First-principles data

formula; symmetry; case; functional; energy relative to the R3m (form 1) structure [meV/atom]
4H-ZnS; P63mc; started as P63mc; PBEsol; -0.34